DFT results

Task: estimate the HSE result for a native La interstitial (La_i) in lanthanum orthoantimonate (LaSbO4) in P21/c, No. 14 (remark: further charges may be stable).
Answer: (3+/1+) charge transition level above the VBM 3.57 eV and (3+/1+) charge transition level below the CBM 1.39 eV

Q: What does DD-RSH-CAM give for a Se vacancy defect (Vac_Se) in Ba6S2SeTe3 in C2/m, No. 12 (remark: further charges may be stable)?
A: The (2+/1+) charge transition level above the VBM is 1.48 eV, the (2+/1+) charge transition level below the CBM is 1.40 eV, the (1+/0) charge transition level above the VBM is 2.55 eV and the (1+/0) charge transition level below the CBM is 0.33 eV.

Q: What does HSE give for O on the N site (O_N) in Ga3N4Sc in Cm, No. 8 (site 2a at 0.56 0 0.24)?
A: The (1+/0) charge transition level above the VBM is 3.36 eV and the (1+/0) charge transition level below the CBM is 0.03 eV.

Q: What does r²SCAN give for the C-Lu pair (C_O–Lu_Hf) in m-hafnium dioxide?
A: The (3+/2+) charge transition level above the VBM is 1.78 eV, the (2+/0) charge transition level above the VBM is 2.32 eV and the (0/3−) charge transition level above the VBM is 2.64 eV.

Q: What does DD-RSH-CAM give for N on the Se site (N_Se) in CuGaSeTe in Cc, No. 9?
A: The (0/1−) charge transition level above the VBM is 0.04 eV and the (0/1−) charge transition level below the CBM is 1.72 eV.

Task: estimate the HSE result for N on the S site (N_S) in stannite Ag2CdS4Sn.
Answer: (0/1−) charge transition level above the VBM 0.65 eV and (0/1−) charge transition level below the CBM 0.66 eV

Q: What does HSE give for Tm on the Zn site (Tm_Zn) in MgO4Zn3 in Cm, No. 8 (site 2a at 0.25 0 0.91) (remark: 4f levels left out)?
A: The (1+/0) charge transition level above the VBM is 3.02 eV and the (1+/0) charge transition level below the CBM is 0.05 eV.

Q: What does HSE give for Sr on the Ag site (Sr_Ag) in Ag2MgS4Sn in P-42m, No. 111 (remark: further charges may be stable)?
A: The (1+/0) charge transition level above the VBM is 1.55 eV and the (1+/0) charge transition level below the CBM is 0.04 eV.

Task: estimate the r2SCAN+rVV10 with HSE06 band edges result for a native S interstitial (S_i) in Cd4STe3 in Pmn21, No. 31 (remark: further charges may be stable).
Answer: (0/2−) charge transition level above the VBM 1.55 eV and (0/2−) charge transition level below the CBM 0.09 eV

Q: What does DD-RSH-CAM give for a native Ge interstitial (Ge_i) in Ge3Mg2O8 in C2/m, No. 12?
A: The (4+/2+) charge transition level above the VBM is 4.39 eV and the (4+/2+) charge transition level below the CBM is 2.82 eV.

Q: What does r2SCAN with HSE06 band edges give for interstitial Sn in Hf3SnO8 in P2 (remark: further charges may be stable)?
A: The (4+/2+) charge transition level above the VBM is 3.32 eV, the (4+/2+) charge transition level below the CBM is 2.19 eV, the (2+/0) charge transition level above the VBM is 4.18 eV and the (2+/0) charge transition level below the CBM is 1.32 eV.

Q: What does HSE give for P on the Si site (P_Si) in Cu2S2SiTe2Zn in C2, No. 5?
A: The (1+/0) charge transition level above the VBM is 0.99 eV, the (1+/0) charge transition level below the CBM is 0.79 eV, the (0/1−) charge transition level above the VBM is 1.11 eV and the (0/1−) charge transition level below the CBM is 0.67 eV.

Q: What does r2SCAN with HSE06 band edges give for a native F interstitial (F_i) in scandium trifluoride (ScF3) in Pm-3m, No. 221?
A: The (1+/0) charge transition level above the VBM is 1.09 eV, the (1+/0) charge transition level below the CBM is 7.71 eV, the (0/1−) charge transition level above the VBM is 2.44 eV and the (0/1−) charge transition level below the CBM is 6.36 eV.

Task: estimate the DD-RSH-CAM result for interstitial H in Rb2Ag4S3 in C2/m.
Answer: (1+/1−) charge transition level above the VBM 1.18 eV and (1+/1−) charge transition level below the CBM 0.22 eV

Task: estimate the HSE result for Li on the Hg site (Li_Hg) in stannite Cu2HgSnTe4.
Answer: (0/1−) charge transition level above the VBM 0.03 eV and (0/1−) charge transition level below the CBM 0.36 eV

Task: estimate the HSE result for an O vacancy defect (Vac_O) in N2O3Zr3 in Cm, No. 8 (site 2a at 0.9 0 0.55) (remark: further charges may be stable).
Answer: (2+/1+) charge transition level above the VBM 2.31 eV, (2+/1+) charge transition level below the CBM 1.57 eV, (1+/0) charge transition level above the VBM 2.94 eV and (1+/0) charge transition level below the CBM 0.93 eV

Q: What does r2SCAN with HSE06 band edges give for Mg on the Cu site (Mg_Cu) in BCuSe2 in Pna21, No. 33?
A: The (1+/1−) charge transition level above the VBM is 2.01 eV and the (1+/1−) charge transition level below the CBM is 0.59 eV.

Q: What does r2SCAN with HSE06 band edges give for a N vacancy defect (Vac_N) in AlGa3N4 in Cm, No. 8 (site 2a at 0.44 0 0.77)?
A: The (3+/2+) charge transition level above the VBM is 0.35 eV, the (3+/2+) charge transition level below the CBM is 3.38 eV, the (2+/1+) charge transition level above the VBM is 0.42 eV, the (2+/1+) charge transition level below the CBM is 3.31 eV, the (1+/0) charge transition level above the VBM is 3.12 eV and the (1+/0) charge transition level below the CBM is 0.61 eV.

Q: What does HSE give for N on O's site in HfZrO4 in P-4m2 (site 2g at 0 0.5 0.7) (remark: further charges may be stable)?
A: The (3+/1+) charge transition level above the VBM is 2.00 eV, the (3+/1+) charge transition level below the CBM is 3.96 eV, the (1+/1−) charge transition level above the VBM is 2.43 eV and the (1+/1−) charge transition level below the CBM is 3.53 eV.

Task: estimate the HSE result for Br vacancy in LiCaYBr6 in P-31c.
Answer: (1+/0) charge transition level above the VBM 4.27 eV, (1+/0) charge transition level below the CBM 0.95 eV, (0/1−) charge transition level above the VBM 4.75 eV and (0/1−) charge transition level below the CBM 0.47 eV

Q: What does HSE give for Mg on the Al site (Mg_Al) in AlGa7O12 in P-1, No. 2 (remark: further charges may be stable)?
A: The (0/1−) charge transition level above the VBM is 0.69 eV and the (0/1−) charge transition level below the CBM is 3.69 eV.

Q: What does r2SCAN with HSE06 band edges give for N on the O site (N_O) in strontium zincate (SrZnO2) in Pnma, No. 62 (site 4c at 0.26 0.25 0.46)?
A: The (1+/0) charge transition level above the VBM is 0.87 eV, the (1+/0) charge transition level below the CBM is 2.98 eV, the (0/1−) charge transition level above the VBM is 2.12 eV and the (0/1−) charge transition level below the CBM is 1.73 eV.

Task: estimate the r2SCAN with HSE06 band edges result for a native Ag interstitial (Ag_i) in silver tetrathiophosphate (Ag3PS4) in Pmn21, No. 31.
Answer: (1+/1−) charge transition level above the VBM 1.60 eV and (1+/1−) charge transition level below the CBM 0.64 eV

Q: What does r2SCAN with HSE06 band edges give for Sb vacancy in SrMgSbF in P4/nmm?
A: The (2+/1+) charge transition level above the VBM is 0.21 eV, the (2+/1+) charge transition level below the CBM is 1.48 eV, the (1+/0) charge transition level above the VBM is 1.46 eV and the (1+/0) charge transition level below the CBM is 0.23 eV.